Within r2SCAN meta-GGA, MnCuGa (P63/mmc) (remark: doubtful; without LO-TO splitting) is found to have a highest phonon wavenumber at q = 0 (without LO–TO splitting) of 276 1/cm.